Calculated properties

Formula & Case & Theory & Remark & Result \\
\hline
amorphous In-Ga-Zn oxide (In:Ga:Zn = 3:2:1) & Ga atom (with a share of the trapped electrons; neighbours O at 1.85, 1.94, 2.00 and 2.08 Å; nearest metal In at 2.89 Å; 1.77 Å from the defect) at an O vacancy (charge 0; the missing O was bonded to 2 In, 1 Ga and 1 Zn; nearest metals In at 1.7 Å, Ga at 1.8 Å, Zn at 2.2 Å, In at 2.4 Å and In at 3.4 Å) & r2SCAN & such values missed their lab check; a learned potential made the glass & ⁷¹Ga QCC (C_Q) -15.4 MHz; quadrupolar asymmetry parameter η$_Q$ 0.52 \\
amorphous Ga-Zn oxide (Ga:Zn = 2:1) & Ga atom (with a share of the trapped electrons; neighbours O at 1.86, 1.88 and 2.03 Å; nearest metal Ga at 2.55 Å; 1.73 Å from the defect) at an O vacancy holding one H (charge -1; as H on metal; the missing O was bonded to 3 Ga; nearest metals Ga at 1.6 Å, Ga at 1.7 Å, Ga at 2.2 Å, Zn at 3.3 Å and Ga at 3.5 Å) & LAK on r2SCAN geometries & such values missed their lab check; a learned potential made the glass; metals trap two of the electrons & ⁷¹Ga QCC (C_Q) 24.4 MHz; quadrupolar asymmetry parameter η$_Q$ 0.56 \\
non-crystalline Ga$_2$O$_3$ & Ga atom (bonded to 5 O; 3.22 Å from the defect) at interstitial H (charge -1; as a hydroxyl; nearest metals Ga at 2.5 Å, Ga at 2.5 Å, Ga at 2.7 Å, Ga at 3.2 Å and Ga at 3.2 Å) & r2SCAN & such values missed their lab check; a learned potential made the glass; metals trap two of the electrons & ⁷¹Ga QCC (C_Q) -18.8 MHz; quadrupolar asymmetry parameter η$_Q$ 0.59 \\
non-crystalline In–Ga–Zn oxide with [In]:[Ga]:[Zn] = 1:3:2 & Ga atom (bonded to 4 O; 3.96 Å from the defect) at interstitial H (charge +1; as a hydroxyl; nearest metals Zn at 2.3 Å, Ga at 2.3 Å, Zn at 2.8 Å, Ga at 2.9 Å and Ga at 3.0 Å) & LAK on r2SCAN geometries & such values missed their lab check; a learned potential made the glass; includes a lasting rearrangement of the glass & ⁷¹Ga QCC (C_Q) 11.8 MHz \\
amorphous gallium-zinc oxide (1:2 Ga:Zn) & Ga atom (bonded to 4 O; 3.41 Å from the defect) at an O vacancy (charge 0; the missing O was bonded to 1 Ga and 2 Zn; nearest metals Zn at 1.3 Å, Ga at 1.6 Å, Zn at 2.2 Å, Zn at 3.4 Å and Ga at 3.4 Å) & LAK on r2SCAN geometries & such values missed their lab check; a learned potential made the glass & ⁷¹Ga QCC (C_Q) -10.6 MHz \\
non-crystalline In–Ga–Zn oxide with [In]:[Ga]:[Zn] = 3:1:2 & Ga atom (bonded to 4 O; 3.80 Å from the defect) at an O vacancy holding one H (charge -1; as H on metal; the missing O was bonded to 1 In and 2 Zn; nearest metals Zn at 1.8 Å, Zn at 2.0 Å, In at 2.1 Å, In at 3.3 Å and Ga at 3.4 Å) & r2SCAN & such values missed their lab check; a learned potential made the glass; it may ionize in a larger cell; metals trap two of the electrons, and in HSE06 such forms are almost never as stable as charge +1 & ⁷¹Ga QCC (C_Q) 14.6 MHz; quadrupolar asymmetry parameter η$_Q$ 0.74 \\
amorphous gallium-zinc oxide (1:5 Ga:Zn) & Ga atom (bonded to 4 O; 3.77 Å from the defect) at interstitial H (charge -1; as H on metal; nearest metals Zn at 1.5 Å, Zn at 2.0 Å, Zn at 2.7 Å, Zn at 2.8 Å and Zn at 3.0 Å) & LAK on r2SCAN geometries & such values missed their lab check; a learned potential made the glass; usually not the lowest form at this charge & ⁷¹Ga QCC (C_Q) 11.8 MHz \\
non-crystalline In–Ga–Zn oxide with [In]:[Ga]:[Zn] = 2:3:1 & Ga atom (bonded to 5 O; 2.47 Å from the defect) at an O vacancy holding two H (charge +2; as one H on metal and a hydroxyl; the missing O was bonded to 1 In and 2 Ga; nearest metals Ga at 1.8 Å, In at 2.2 Å, Ga at 2.5 Å, Ga at 3.4 Å and Ga at 3.8 Å) & r2SCAN & such values missed their lab check; a learned potential made the glass & ⁷¹Ga QCC (C_Q) -15.8 MHz; quadrupolar asymmetry parameter η$_Q$ 0.49 \\
amorphous In-Ga-Zn oxide (In:Ga:Zn = 1:4:1) & Ga atom (bonded to 4 O; 3.09 Å from the defect) at an O vacancy holding one H (charge +1; as H on metal; the missing O was bonded to 1 In, 1 Ga and 2 Zn; nearest metals Zn at 1.9 Å, Zn at 1.9 Å, In at 2.2 Å, Ga at 2.5 Å and Ga at 3.6 Å) & r2SCAN & such values missed their lab check; a learned potential made the glass & ⁷¹Ga QCC (C_Q) 11.5 MHz; quadrupolar asymmetry parameter η$_Q$ 0.15 \\
amorphous indium-gallium oxide (1:5 In:Ga) & Ga atom (bonded to 4 O; 2.85 Å from the defect) at interstitial H (charge -1; as a hydroxyl; nearest metals Ga at 2.4 Å, Ga at 2.5 Å, Ga at 2.5 Å, Ga at 2.7 Å and Ga at 2.8 Å) & r2SCAN & such values missed their lab check; a learned potential made the glass; metals trap two of the electrons, and in HSE06 such forms are almost never as stable as charge +1 & ⁷¹Ga QCC (C_Q) 12.8 MHz; quadrupolar asymmetry parameter η$_Q$ 0.25 \\
amorphous In-Ga oxide (In:Ga = 1:2) & Ga atom (bonded to 4 O at 1.84 to 1.90 Å) (the lower in coupling of 2 such), defect-free, quenched sample 4 & HSE06 on r2SCAN geometries & such values missed their lab check; a learned potential made the glass & ⁷¹Ga QCC (C_Q) -20.8 MHz \\
amorphous gallium-zinc oxide (5:1 Ga:Zn) & Ga atom (bonded to 4 O; 3.96 Å from the defect) at an O vacancy with one H 2.2 Å away (charge -1; as H on metal; the missing O was bonded to 2 Ga and 1 Zn; the metals nearest to the vacant site are Ga at 1.4 Å, Ga at 1.6 Å, Zn at 2.4 Å, Ga at 2.7 Å and Zn at 3.1 Å) & HSE06 on r2SCAN geometries & such values missed their lab check; a learned potential made the glass; metals trap two of the electrons & ⁷¹Ga QCC (C_Q) -25.5 MHz \\
amorphous indium-gallium oxide (3:1 In:Ga) & Ga atom (bonded to 4 O; 2.56 Å from the defect) at an O vacancy (charge +2; the missing O was bonded to 2 In and 1 Ga; nearest metals Ga at 2.3 Å, In at 2.5 Å, In at 2.5 Å, Ga at 2.6 Å and In at 2.9 Å) & r2SCAN & such values missed their lab check; a learned potential made the glass & ⁷¹Ga QCC (C_Q) 22.5 MHz; quadrupolar asymmetry parameter η$_Q$ 0.77 \\
amorphous Ga-Zn oxide (Ga:Zn = 1:1) & Ga atom (bonded to 4 O; 3.66 Å from the defect) at interstitial H (charge -1; as a hydroxyl; nearest metals Zn at 2.2 Å, Ga at 2.5 Å, Zn at 2.5 Å, Zn at 2.7 Å and Ga at 3.0 Å) & r2SCAN & such values missed their lab check; a learned potential made the glass; metals trap two of the electrons & ⁷¹Ga QCC (C_Q) 17.2 MHz; quadrupolar asymmetry parameter η$_Q$ 0.51 \\
amorphous In-Ga-Zn oxide (In:Ga:Zn = 1:1:4) & Ga atom (bonded to 4 O at 1.82 to 1.91 Å), defect-free, quenched sample 6 & HSE06 on r2SCAN geometries & such values missed their lab check; a learned potential made the glass & ⁷¹Ga QCC (C_Q) 15.3 MHz \\
non-crystalline In–Ga–Zn oxide with [In]:[Ga]:[Zn] = 1:2:1 & Ga atom (bonded to 4 O; 3.54 Å from the defect) at an O vacancy (charge +2; the missing O was bonded to 1 In, 2 Ga and 1 Zn; nearest metals In at 2.2 Å, Ga at 2.3 Å, Ga at 2.3 Å, Zn at 2.4 Å and Ga at 3.2 Å) & HSE06 on r2SCAN geometries & such values missed their lab check; a learned potential made the glass; includes a lasting rearrangement of the glass & ⁷¹Ga QCC (C_Q) 15.6 MHz \\
amorphous In-Ga-Zn oxide (In:Ga:Zn = 1:3:6) & Ga atom (bonded to 4 O; 3.95 Å from the defect) at interstitial H (charge -1; as a hydroxyl; nearest metals Zn at 2.4 Å, In at 2.6 Å, Ga at 2.6 Å, Ga at 2.6 Å and Zn at 2.7 Å) & HSE06 on r2SCAN geometries & such values missed their lab check; a learned potential made the glass; metals trap two of the electrons, and in HSE06 such forms are almost never as stable as charge +1 & ⁷¹Ga QCC (C_Q) 16.6 MHz \\
amorphous In-Ga-Zn oxide (In:Ga:Zn = 2:1:2) & Ga atom (bonded to 4 O; 2.98 Å from the defect) at interstitial H (charge -1; as H on metal; nearest metals Zn at 1.7 Å, Zn at 1.8 Å, In at 3.0 Å, Ga at 3.0 Å and In at 3.2 Å) & LAK on r2SCAN geometries & such values missed their lab check; a learned potential made the glass; usually not the lowest form at this charge & ⁷¹Ga QCC (C_Q) 14.6 MHz \\
amorphous indium-gallium oxide (1:1 In:Ga) & Ga atom (bonded to 4 O; 3.87 Å from the defect) at interstitial H (charge +1; as a hydroxyl; nearest metals In at 2.4 Å, Ga at 2.4 Å, Ga at 2.5 Å, In at 2.6 Å and In at 3.8 Å) & HSE06 on r2SCAN geometries & such values missed their lab check; a learned potential made the glass & ⁷¹Ga QCC (C_Q) 17.0 MHz \\
non-crystalline In–Ga–Zn oxide with [In]:[Ga]:[Zn] = 1:1:2 & Ga atom (bonded to 4 O at 1.82 to 1.85 Å), non-defective cell, melt-quench realization 8 & HSE06 on r2SCAN geometries & such values missed their lab check; a learned potential made the glass & ⁷¹Ga QCC (C_Q) -9.2 MHz \\
non-crystalline In–Ga–Zn oxide with [In]:[Ga]:[Zn] = 2:1:3 & Ga atom (bonded to 4 O; 3.29 Å from the defect) at interstitial H (charge -1; as a hydroxyl; nearest metals Zn at 2.4 Å, Ga at 2.4 Å, Zn at 2.4 Å, Zn at 2.7 Å and Ga at 3.1 Å) & r2SCAN & such values missed their lab check; a learned potential made the glass; it may ionize in a larger cell; metals trap two of the electrons, and in HSE06 such forms are almost never as stable as charge +1; the sign means little, as η is near 1 & ⁷¹Ga QCC (C_Q) 7.4 MHz; quadrupolar asymmetry parameter η$_Q$ 0.92 \\
non-crystalline In–Ga–Zn oxide with [In]:[Ga]:[Zn] = 4:2:3 & Ga atom (bonded to 4 O; 3.69 Å from the defect) at an O vacancy (charge 0; the missing O was bonded to 2 In and 2 Zn; nearest metals Zn at 1.8 Å, In at 1.9 Å, Zn at 2.1 Å, In at 2.4 Å and Ga at 3.4 Å) & r2SCAN & such values missed their lab check; a learned potential made the glass & ⁷¹Ga QCC (C_Q) -9.2 MHz; quadrupolar asymmetry parameter η$_Q$ 0.49 \\